{"compound": "MoWO4", "space_group": "P-421m", "method": "GGA-PBEsol", "near-Fermi-level density of states (DOS, window half-width ≈ 0.4 eV) [states/eV per atom]": 0.271, "modulus of rigidity (Hill average) [GPa]": 136.5, "E_VRH [GPa]": 352.6, "C11 [GPa]": 406.6, "C12 [GPa]": 306.5, "C13 [GPa]": 167.5}